Simulation summary

an N vacancy near the interface of Si3N4 on the polar faces of Al0.25Ga0.75N, 2.3 Å into the amorphous Si3N4 from interface 2, the N face, (000-1), of Al0.25Ga0.75N against Si3N4, at a site bonded to 3 Si; TASK (remark: one site in one model; one charge is only metastable; the defect moves or rebonds away from this site; not converged with the cell's size; the same calculation in HSE06 missed its lab check); E$_t$ − E$_v$ (-1/-2), Al$_{0.25}$Ga$_{0.75}$N: 5.31 eV
near-interface O vacancy in Al$_2$O$_3$/Al$_{0.25}$Ga$_{0.75}$N(0001), 3.0 Å into the amorphous Al2O3 from interface 1, the Ga face, (0001), of Al0.25Ga0.75N against Al2O3, at a site bonded to 4 Al; r²SCAN (remark: one site in one model; the same calculation in HSE06 missed its lab check); E$_t$ − E$_v$ (+1/0), Al$_{0.25}$Ga$_{0.75}$N: 2.82 eV